Simulation summary

AlN (aluminum nitride), platinum interstitial (Ptᵢ)
functional: G0W0@r²SCAN + r²SCAN relaxation energies
remark: a lower state may be missing; spin-orbit coupling matters here, and is left out; less sure for a partly filled d or f shell; an unsure finite-size correction; the host's gap may be too narrow; not converged with the cell's size; not checked against measurements
charge-state transition level (+4/+3) referenced to the VBM: 0.54 eV
charge-state transition level (+3/+1) referenced to the VBM: 1.15 eV

SiC (silicon carbide) (#186), Si PKA, polytype 4H, site: one of the inequivalent positions, coordination: 4 C, cell: 192 atoms at 0 K, recoil direction: [0.83 -1 0.17 -0.06], angle to bonded-neighbor direction: 51°, impact parameter: 0.6 Å to C lying 3.6 Å ahead, recoil energy: 51.4 eV, one run
functional: r²SCAN molecular dynamics
instantaneous KE of the primary recoil (t = 415.77 fs): 0.04 eV

gallium replacing one aluminum atom in the outermost layer of the (110) surface of RuAl terminated by aluminum and ruthenium
functional: RPBE on rescaled rev-vdW-DF2 geometries
remark: the same calculation in rev-vdW-DF2 missed its lab check on pure metals
reaction energy of Ga-for-Al substitution by GaH₃ gas, with 3/2 H₂(g) and solid Al as by-products: -0.89 eV
E_segr from a like site at 4.2 Å depth to this site (negative if exothermic): -0.48 eV

amorphous InGaZnO4, O atom (bonded to 1 In, 1 Ga and 1 Zn; 3.24 Å from the defect) at an O vacancy (charge +2; the missing O was bonded to 1 In and 2 Zn; nearest metals In at 2.2 Å, Zn at 2.4 Å, Zn at 2.5 Å, Ga at 2.7 Å and Ga at 2.8 Å)
functional: HSE06 on r²SCAN geometries
remark: such values missed their lab check; a learned potential made the glass
¹⁷O quadrupolar coupling constant C_Q: 5.11 MHz

elementary step cyclo[CH(CH₂CH₃)CH₂CH₂CH₂CH₂]* → cyclo[C(CH₂CH₃)CH₂CH₂CH₂CH₂]* + H* on the Al/Co-terminated CoAl(110) surface
functional: harmonic transition-state theory on RPBE//rev-vdW-DF2
300 °C reverse rate constant per site at unit coverages, log10(k/s⁻¹): 7.4
log10 of the reaction probability per gas-surface collision at 300 °C: -19.1

dissociative electron attachment to gas-phase Mo(CO)₅(PF₃) producing Mo(CO)₅⁻ and PF₃
functional: B2GP-PLYP-D3(BJ)//ωB97X-D3(BJ)
remark: not checked against measurements
thermochemical threshold E_th(0 K): -0.18 eV

the second intermediate in the aqueous cleavage of the Ge-O bond of GeF3-OGe(OH)3 (a cluster model of GeO2) by H3PO4, 3 further explicit waters, etchant at 1 mol/L, associative path; at this point: adduct
functional: ωB97M-V/SMD//B3LYP-D4
Wiberg bond order between the central Ge and the leaving O: 0.64
central Ge atomic charge (IAO): 1.82 e
IAO charge on the leaving O: -0.94 e

zinc-blende SiGe, boron on the germanium site paired with phosphorus on the germanium site (BGe–PGe), an ordered alloy, charge 0, atom: B with 4 Si at 2.08 to 2.11 Å, part of the defect
functional: HSE06 ΔSCF on r²SCAN geometries
remark: such values missed their lab check, which had only other elements; one k-point can split like atoms by about 0.3 eV
B 1s binding energy minus that of boron substituting for germanium in charge state -1: 0.35 eV

NBN* → BN* + N* on Mo(321)
functional: r²SCAN+rVV10//rev-vdW-DF2
remark: not checked against measurements
ΔE_rxn (species adsorbed separately): -0.20 eV

Ru(0001), with a quarter layer of O in hcp hollows (2×2), C atom (bonded to 2 H, C and Ru) of intact adsorbed (2,4-dimethylpentadienyl)(ethylcyclopentadienyl)ruthenium, coverage 0.99 per nm²
functional: RPBE ΔSCF on r²SCAN+rVV10 geometries
remark: its lab check passed, but had no case like this
Fermi-referenced C 1s XPS binding energy calibrated to a single measured peak: 283.93 eV

GaN (gallium(III) nitride), antisite nitrogen on the gallium sublattice (NGa), total magnetic moment 0 μB for q = +2 and 1 μB for q = +1, metastable configuration at q = +1
functional: HISS + one-dimensional multiphonon theory with HSE06 coupling
remark: a lower electronic state was found; depends on where the coupling is taken; such values missed their lab check badly, and real capture can be far faster
σ_p (direct multiphonon, 300 K, q = +1): 2.4e-16 cm²

gaseous MoI3
functional: ωB97M(2)//PBE0-D3(BJ)
energy of the broken-symmetry doublet relative to the quartet: 66.7 kJ/mol